optB88-vdW predicts that LaIrCoO6 (P312) (at 8 GPa) has a density of states N(E) averaged over approximately E_F ± 0.2 eV of 0.588 states/eV per atom, a spin polarization P close to the Fermi level of 5.15 % and a largest atomic spin magnetic moment of 0.848 μ_B.